First-principles data

monoclinic hafnium oxide (P2₁/c) | G₀W₀@r2SCAN, before the exciton | theoretical Eg (G0W0, no excitonic correction) 6.21 eV